Calculated properties

Compound & Symmetry & System & lab value & Theory & Remark & Result \\
\hline
Mn₇Nb₆ & #166 & - & - & r2SCAN & - & density of states N(E) averaged over approximately EF ± 0.4 eV 1.243 states/eV per atom; Voigt–Reuss–Hill shear modulus 68.78 GPa; Hill-averaged Young's modulus 188.3 GPa; c11 349.3 GPa; c12 211.5 GPa; c13 170.0 GPa \\
Pd₄PtLa & #65 & - & - & SG4 & - & ΘD (elastic) 296.5 K \\
In4NP2As & Pmm2 & Sb substituting for N, 1 in 4 & - & r2SCAN & - & lattice parameter a 4.110 angstrom; b-axis length 8.252 angstrom; lattice parameter c 5.792 angstrom; average nearest-neighbor distance at the 4-coordinate dopant site 2.772 angstrom; change in average atomic volume 5.032 % \\
imiterite (Ag2HgS2) & P21/c & (100) surface, 11.6 Å film & - & HSEsol & doubtful: it includes the strain energy of another functional's geometry & surface formation energy 0.40 J m-2 \\
Sn₃Zr₂S₇Se₃ & #1 & Zr-site Nb (next to 6 S), 1 of 4 replaced & - & TASK & - & total magnetization of the cell 1 μB; max. atomic spin moment ms 0.624 μB \\
TlHf₂C MAX phase & - & (101̄0) slab, d_slab = 14.3 Å & - & PET-OMAD-S (machine-learned potential) & - & surface formation energy 2.15 J m-2 \\
MnCo2Sn & Fm-3m & Zn substituting for Mn, 1 in 8 & - & PBEsol & - & substitution energy 0.33 eV \\
GeSb₂Te₄ & #166 & (101̄1) slab, d_slab = 3.7 Å & - & PBEsol & - & workfunction 4.90 eV \\
Ni₅Ba₆O₁₅ & #155 & neutral Ni vacancy (site 2 of 3), 26-atom simulation cell, with respect to the elemental phases & - & PBEsol & - & energy of formation 2.90 eV \\
Fr₄OCl₂ & - & (100)-cut slab, ca. 14 Å thick, in the ordered crystal's own setting & - & HISS+SOC & - & calculated direct gap Eg,dir 1.791 eV \\
AlGa₂Mn₃ & #65 & - & - & PBEsol+DMFT & - & largest long-lived d-shell local moment in the paramagnetic state 2.731 μB; largest instantaneous d-electron local moment 3.090 μB \\
Al₃GaB₂As₆ & #156 & - & - & DSH & - & calculated max. energy gap near EF 1.038 eV; calculated energy separation between the highest filled and lowest empty states 1.038 eV \\
ZnMg₅O₆ & #146 & - & - & r2SCAN & - & calculated max. energy gap near EF 3.526 eV; calculated energy separation between the highest filled and lowest empty states 3.526 eV \\
ThBaK₂S₄ & #10 & Th-site Nb, 1 of 4 replaced & - & PBEsol & - & total magnetization of the cell 1 μB; max. atomic spin moment ms 0.595 μB \\
SiSe₂ & #14 & Se-site Bi (site 2 of 4), 1 of 16 replaced & - & r2SCAN+D3(BJ) & doubtful & b-axis length 16.95 angstrom \\
6H-ZnS & - & Zn-site Ti (site 1 of 3), 1 of 18 replaced & undoped ZnS (6H, P63mc): band gap = 3.84 eV & revPBE0 & doubtful & calculated max. energy gap near EF 2.445 eV \\